Calculated properties

## (1 0 0) Rb₂SiH₅F surface (I4mm, #107), d_slab = 11.4 Å
DFT-LDA results
CBM depth below vacuum: 2.06 eV

## (1 0 0) CaGa₂SiN₄ surface (I4̄2m, #121), d_slab = 9.8 Å
TASK results
CBM depth below vacuum: 3.66 eV

## KUF6 (R-3), (11-20) surface, 7.7 Å film
HISS results
CBM depth below vacuum: 4.23 eV

## (112̄0) YCuS₂ surface (P3m1, #156), d_slab = 7.7 Å
r2SCAN meta-GGA results
CBM depth below vacuum: 2.69 eV

## In5N2As2Sb (R3m), (11-20) surface, 6.0 Å film
DFT (PBEsol) results
CBM depth below vacuum: 4.55 eV

## (1 1 0) YAlO₃ surface (Pmc2₁, #26), d_slab = 11.8 Å
r²SCAN+D3(BJ)-ATM results
CBM depth below vacuum: 1.96 eV

## (0 1 0) InBiTe surface (Pnma, #62), d_slab = 6.7 Å
r2SCAN meta-GGA results
CBM depth below vacuum: 3.87 eV

## (0 1 0) ZrO₂ surface (C2/m, #12), d_slab = 11.8 Å
r2SCAN meta-GGA results
CBM depth below vacuum: 2.42 eV
measured: ZrO2 (phase not stated): electron affinity = 2.07 eV

## (1 1 0) MgMnF₄ surface (C2/c, #15), d_slab = 9.2 Å
WC results
CBM depth below vacuum: 2.44 eV

## (1 1 0) Tl₂WCl₄Br₂ surface (C2/m, #12), d_slab = 11.4 Å
HSE06 hybrid DFT results
remark: doubtful
CBM depth below vacuum: 4.62 eV

## (112̄0) TiSiC₂ surface (P3m1, #156), d_slab = 4.9 Å
HSE06 hybrid DFT results
CBM depth below vacuum: 3.37 eV

## KGdPdO3 (C2/m), (100) surface, 12.5 Å film
HSEsol results
CBM depth below vacuum: 1.88 eV